{"compound": "tetragonal (P4mm) PbZr₀.₅Ti₀.₅O₃(001) sandwiched between short-circuited Cu(001) electrodes", "system": "17 cation planes thick, ending in PbO, ordered alloy, fcc Cu strained to fit the film, single domain", "method": "PBEsol on r²SCAN+rVV10 geometries", "remark": "the same calculation in HSE06 missed its lab check; an interface reacted", "electron SBH at the interface on the tail side of the polarization vector [eV]": 0.90, "electron Schottky barrier height with polarization pointing toward the interface [eV]": 0.77, "hole Schottky barrier height with polarization pointing away from the interface [eV]": 1.49, "hole Schottky barrier height with polarization pointing toward the interface [eV]": 1.61}
{"compound": "tetragonal (P4mm) PbTiO₃(001) sandwiched between short-circuited Cr(001) electrodes", "system": "monodomain ferroelectric of 17 cation planes with TiO₂ terminations, bcc chromium epitaxially strained to it, atomically sharp interfaces", "method": "RPBE on r²SCAN+rVV10 geometries", "remark": "the same calculation in HSE06 missed its lab check; carriers spilled into the film in r2SCAN+rVV10, so barriers and fields reflect a pinned band edge, not the interface", "electron SBH at the interface on the tail side of the polarization vector [eV]": 0.19, "electron Schottky barrier height with polarization pointing toward the interface [eV]": -0.29, "hole Schottky barrier height with polarization pointing away from the interface [eV]": 1.55, "hole Schottky barrier height with polarization pointing toward the interface [eV]": 2.02}